Calculations on La2InSi2 (Immm) with GGA-PBEsol (remark: without LO-TO splitting) yield a maximum zone-center phonon frequency (no LO-TO splitting) of 373 cm⁻¹. Calculations on the cesium gallium fluoride Cs2GaF5 (P4/mmm, tetragonal) with HSE06 (remark: without LO-TO splitting) yield a maximum zone-center phonon frequency (no LO-TO splitting) of 507 cm⁻¹. Calculations on Zn3PdAg intermetallic (C2/c, monoclinic) (at 7.5 GPa) with HSE06 (remark: without LO-TO splitting) yield a maximum zone-center phonon frequency (no LO-TO splitting) of 227 cm⁻¹. Calculations on HfVSn intermetallic (I4/mmm, tetragonal) with r²SCAN (remark: without LO-TO splitting) yield a maximum zone-center phonon frequency (no LO-TO splitting) of 280 cm⁻¹. Calculations on the lead tin zinc selenide Pb2SnZnSe4 (Pm, monoclinic) with MACE-MPA-0 (machine-learned potential) (remark: without LO-TO splitting) yield a maximum zone-center phonon frequency (no LO-TO splitting) of 190 cm⁻¹. With GGA-PBEsol, we obtain for Zn4SSe2Te (Cmmm) (remark: without LO-TO splitting) a maximum zone-center phonon frequency (no LO-TO splitting) of 206 cm⁻¹. Calculations on HfTiO4 (I41md) (+3.6% uniaxial strain along [001]) with r²SCAN (remark: without LO-TO splitting) yield a maximum zone-center phonon frequency (no LO-TO splitting) of 810 cm⁻¹. With B3LYP+SOC, we obtain for Na2CaSnCl6 (R3) (remark: without LO-TO splitting) a maximum zone-center phonon frequency (no LO-TO splitting) of 223 cm⁻¹. With r²SCAN, we obtain for InAlBi2 intermetallic (P-4m2, tetragonal) (same cell size and shape as InAlSb2) (remark: without LO-TO splitting) a maximum zone-center phonon frequency (no LO-TO splitting) of 321 cm⁻¹. With GGA-PBEsol, we obtain for AuIn2SbTe2 (I-4m2) (on the lattice of AgIn2SbTe2) (remark: without LO-TO splitting) a maximum zone-center phonon frequency (no LO-TO splitting) of 172 cm⁻¹. Calculations on Al2CO (R-3m, rhombohedral) (biaxial ε∥ = +3%, (11-20) plane) with GGA-PBEsol (remark: without LO-TO splitting) yield a maximum zone-center phonon frequency (no LO-TO splitting) of 714 cm⁻¹. With HSE06, we obtain for MgCu2Ga (P4/mmm) (remark: without LO-TO splitting) a maximum zone-center phonon frequency (no LO-TO splitting) of 287 cm⁻¹. With PET-OMAD-S (machine-learned potential), we obtain for TiPd7 intermetallic (I4/mmm, tetragonal) (biaxial ε∥ = +1.2%, (100) plane) (remark: without LO-TO splitting) a maximum zone-center phonon frequency (no LO-TO splitting) of 229 cm⁻¹. Calculations on K2PbGeBr6 (R3, rhombohedral) (at 1.5 GPa) with LDA (remark: without LO-TO splitting) yield a maximum zone-center phonon frequency (no LO-TO splitting) of 172 cm⁻¹. Calculations on LaNiO2 (P4/mmm) (-2.4% biaxial strain in the (001) plane, other dimensions held) with r²SCAN (remark: doubtful; without LO-TO splitting) yield a maximum zone-center phonon frequency (no LO-TO splitting) of 626 cm⁻¹. Calculations on Ga3Al3N2As4 (P3m1) with r²SCAN (remark: without LO-TO splitting) yield a maximum zone-center phonon frequency (no LO-TO splitting) of 692 cm⁻¹.